Computed values

orthorhombic Cr2SiO4 (space group Fddd)
functional: spin-polarised G0W0 from r²SCAN (with PBE+U's spin-orbit coupling added)
CBM spin splitting (G0W0+SOC, r²SCAN starting point): 0.00 eV
r2SCAN+G0W0 band gap with SOC: 3.99 eV
energy of the lowest unoccupied d level above the conduction band minimum (G0W0 on r2SCAN, with SOC): 0.00 eV